Computed values

clean α-Al₂O₃(0001), F atom (in F5Mo; bonded to Mo, and to Al of the surface; one of 3 alike) of the adsorbed product of the step MoF6 → MoF5* + F*, 0.73 nm⁻² coverage by r2SCAN ΔSCF on r2SCAN+rVV10 geometries (remark: its lab check passed, but had no case like this; the product may have lower forms; less sure, as electrons probably drifted into a level that the hole pulls down) -> BE(F 1s) relative to E_vac of the surface prior to adsorption (single-line experimental calibration) 690.89 eV
clean m-HfO₂(1̄11), F atom (in F5W; bonded to W; F-W 1.86 Å; one of 2 alike) of reacted WF6 (split into F5W (on Hf and O) and F (on Hf)), 0.76 nm⁻² coverage by HSE06 ΔSCF on r2SCAN+rVV10 geometries (remark: its lab check passed, but had no case like this; other products may be lower) -> BE(F 1s) relative to E_vac of the surface prior to adsorption (single-line experimental calibration) 689.63 eV
(0001) surface of α-quartz (SiO₂) with 9.7 geminal silanol groups per nm², F atom (bonded to Si of the surface) of reacted F2 (split into FHO (with OH from the slab, with no bond to the surface) and F (on Si)), 0.70 nm⁻² coverage by r2SCAN ΔSCF on r2SCAN+rVV10 geometries (remark: its lab check passed, but had no case like this; other products may be lower) -> BE(F 1s) relative to E_vac of the surface prior to adsorption (single-line experimental calibration) 692.62 eV
clean Ru(0001), F atom (bonded to C, and to Ru of the surface; F-C 1.41 Å, F-surface Ru 2.41 Å) of intact adsorbed hexafluorobutadiene, 0.99 nm⁻² coverage by RPBE ΔSCF on r2SCAN+rVV10 geometries (remark: its lab check passed, but had no case like this) -> F 1s binding energy (referenced to the Fermi level, calibrated to one measured line) 685.71 eV
Si(100)-p(2×2) (clean, buckled dimers), F atom (in F3Si; bonded to Si; one of 3 alike) of reacted SiF4 (split into F3Si (on Si) and F (on Si)), 0.85 nm⁻² coverage by r2SCAN ΔSCF on r2SCAN+rVV10 geometries (remark: its lab check passed, but had no case like this; other products may be lower) -> BE(F 1s) relative to E_vac of the surface prior to adsorption (single-line experimental calibration) 691.78 eV